gaseous SiH3(OCH2CF3), name: (2,2,2-trifluoroethoxy)silane; binary-encounter-Bethe (BEB) theory on G0W0 levels//ωB97X-D3(BJ) (remark: not checked against measurements); Maxwellian EII rate coefficient at kT_e = 2 eV 9.5e-17 m³/s; Maxwellian EII rate coefficient at kT_e = 3 eV 1.1e-15 m³/s; Maxwellian EII rate coefficient at kT_e = 5 eV 9.9e-15 m³/s; Maxwellian EII rate coefficient at kT_e = 10 eV 6.6e-14 m³/s
dissociation of adsorbed SiH$_4$ into adsorbed SiH$_3$ and H on Si/Ti-terminated C54 TiSi$_2$(131) (a < b < c setting); harmonic transition-state theory on rev-vdW-DF2 (remark: this method missed its lab check on barriers); log10 k$_f$(200 °C) in s⁻¹ 12.8; log10 k$_f$(300 °C) in s⁻¹ 12.9; log10 k$_f$(400 °C) in s⁻¹ 13.0; log10 of the reverse rate constant in s⁻¹ at 300 °C, per site at unit coverages 7.9; log10 of the reactive sticking probability at 300 °C 0.0
(Zn, F) co-doped rutile TiO$_2$ with 1 Zn replacing Ti and 2 F replacing O in 16 formula units, single-domain Cm phase, lowest-energy configuration sampled, clamped at its stress-free lattice, 0 K, parent rutile axes ordered a ≤ b; PBEsol (remark: the same calculation in r2SCAN+rVV10 missed its lab check; functionals disagree on whether it's polar; seems to include a switch that may be irreversible; the cell is polar, so this may be a frozen ferroelectric's response; undoped rutile TiO2 comes out much too soft); effective k value along c over ±1 MV/cm 296; induced dipole moment per unit volume at 1 MV/cm along +c or −c, whichever is dielectrically stiffer 18.01 μC/cm2; U$_{stored}$ (1 MV/cm, E ∥ c, stiffer polarity) 7.70 J/cm³; ΔP$_c$ at 1 MV/cm (E ∥ c, softer sense) 34.25 μC/cm2; electrostatic energy density stored under a field of 1 MV/cm applied in the softer sense of the c axis 7.70 J/cm³
Hf(NH$_3$)Cl$_4$(a) → Hf(NH$_3$)Cl$_3$(a) + Cl(a) on HfN(100)-Hf/N; rev-vdW-DF2 (remark: this method puts whole depositions too far uphill); reaction energy at infinite separation of the adsorbed species 0.76 eV
perovskite cell of 8 BaTiO$_3$ units with co-substitution of 3 Ba by Y and 3 Ti by Al, single quasi-random supercell, zero stress; HSE06 on r²SCAN+rVV10 geometries (remark: not checked against measurements); total energy relative to the perovskite end members (0.625 BaTiO$_3$ + 0.375 YAlO$_3$) 420.3 meV per formula unit
alpha-Al2O3 in R-3c, Ag on Al's site, charge 0, spin 1, about C3 symmetry, nucleus: Al with 6 O at 1.82 to 1.99 Å, 3.25 Å from the atom with the most spin, mean of 3 alike; HSE06 (remark: the sign means little, as η is near 1); ²⁷Al quadrupolar coupling constant -3.00 MHz; asymmetry parameter η 0.94
reaction SiH3N(CH3)2* → N(CH3)2* + SiH3* on Ni-terminated δ-Ni2Si(100) (axes b < a < c) precovered with 2.9 CH2CHCH2 per nm², simulation cell of 1.05 nm² in the surface plane; harmonic transition-state theory on optB88-vdW//rev-vdW-DF2 (remark: the same calculation in rev-vdW-DF2 missed its lab check on clean surfaces' barriers; the barrier may be too high, as the path starts above the reactants' lowest state; the layer rearranges into a higher form than its reference, and a lower one may exist; may be too fast, as any rise to the separated fragments isn't counted); log10 of the reactive sticking coefficient at 300 °C, neglecting site blocking by the layer -4.3
uncovered (110) face of molybdenum, band of the symmetric Mo-N stretch of NH bonded to three Mo (one mode per cell) at the reacting site after the step NH2* → NH* + H* (earlier: NH2 is adsorbed alone), lateral cell size 1.1 nm²; PBEsol (remark: the product may have lower forms); d$_{avg}$ of the bonds involved in the stretching mode 2.089 Å
a Si dangling bond (backed by three Si) near the interface of SiO2 on Si(001) (model 3), 0.8 Å into the Si from interface 2, total charge 0, reaction: Si• + HF → Si-F + H; RPBE + transition-state theory with a kT/h prefactor (remark: one path at one site in one model; the released atom ends up bonded, not free; not checked against measurements); base-10 logarithm of the zero-point-corrected forward rate in s⁻¹ at 125 °C 3.6; base-10 logarithm of the zero-point-corrected forward rate in s⁻¹ at 400 °C 7.6
Si, $\mathrm{Se_{Si}}$-$\mathrm{Se_{Si}}$ pair, charge +1, spin 1/2, about D3d symmetry, nucleus: Si with 4 Si at 2.35 to 2.36 Å, 5.86 Å from the atom with the most spin, mean of 12 alike; r²SCAN on HSE06 geometries (remark: probably depends on the cell's size; sensitive to the k-mesh); atomic spin population (Voronoi partitioning) 0.006 electrons
tetragonal Ta$_4$N$_3$ in #139, point defect $\mathrm{Re_{Ta}}$, vacancy-ordered rock-salt structure, lowest-energy inequivalent site; r2SCAN (remark: not checked against measurements; the ideal crystal is unstable in this method); defect formation energy of dissolved Re, chemical potentials fixed by bulk Re and bulk Ta 2.33 eV
tetragonal SrTiO3 in I4/mcm, Mg on Ti's site next to interstitial H, charge -1, Cs symmetry, local vibrational mode: the 3rd highest of 3, a bend or wag of H across its bond to O; RPBE at r²SCAN's lattice (remark: the perfect host has unstable modes in r2SCAN); harm. freq. 963 1/cm
elementary step cyclo[C(CH$_3$)CH(O)CHCHCH]* → cyclo[C(CH$_3$)CH(O)CHCCH]* + H* on the Ir(100) surface; rev-vdW-DF2 (remark: not checked against measurements); reaction energy at infinite separation of the adsorbed species 0.26 eV
cubic Mg$_3$CdTe$_4$ in #215, point defect $\mathrm{N_{Te}}$, chemically ordered alloy; HSE06 (remark: spin-orbit coupling matters here, and is left out; a lower state may be missing; a charge may not be stable; the host's gap may be too narrow; not checked against measurements); (+/0) CTL above the VBM 0.24 eV; (+/0) CTL below the CBM 2.52 eV; (0/-) CTL above the VBM 0.36 eV; (0/-) CTL below the CBM 2.39 eV
AlN, $\mathrm{Mg_{Al}}$-$\mathrm{Zn_{Al}}$ pair, charge +1, spin 3/2, about C1 symmetry, nucleus: N with 3 Al at 1.88 to 1.92 Å and 1 Zn at 2.02 Å, 6.11 Å from the atom with the most spin; HSE06 (remark: the ground state is unsure); a$_{iso}$(¹⁴N) 4.44 MHz; ¹⁴N anisotropic hyperfine constant b (A∥ = a + 2b) 6.64 MHz; ¹⁴N nuclear quadrupole coupling constant 3.94 MHz; asymmetry parameter η 0.08; atomic spin population (Voronoi partitioning) 0.421 electrons; s contribution to the site's PAW-sphere spin magnetisation 0.010 electrons
amorphous In-Ga-Zn oxide (In:Ga:Zn = 4:1:1), O atom (bonded to 2 In and 1 Ga; to 3 In and 1 Ga without the defect; 3.48 Å from the defect) at an O vacancy holding one H (charge -1; as H on metal; the missing O was bonded to 4 In; nearest metals In at 1.8 Å, In at 2.1 Å, In at 2.5 Å, In at 2.5 Å and Ga at 3.4 Å); LAK on r²SCAN geometries (remark: such values missed their lab check; a learned potential made the glass; it may ionize in a larger cell; metals trap two of the electrons, and in HSE06 such forms are almost never as stable as charge +1); ¹⁷O quadrupolar coupling constant C_Q 3.62 MHz